First-principles data

r2SCAN meta-GGA predicts that a Ga atom (bonded to 4 O; 3.88 Å from the defect) at interstitial H (charge +1; as a hydroxyl; nearest metals Ga at 2.3 Å, Zn at 2.6 Å, In at 2.6 Å, Zn at 3.1 Å and Zn at 3.4 Å) in a-InGaZnO<sub>4</sub> (low density, 5.24 g/cc) (remark: such values missed their lab check; a learned potential made the glass) has a ⁷¹Ga quadrupolar coupling constant C_Q of -12.3 MHz and a η<sub>Q</sub> of 0.55.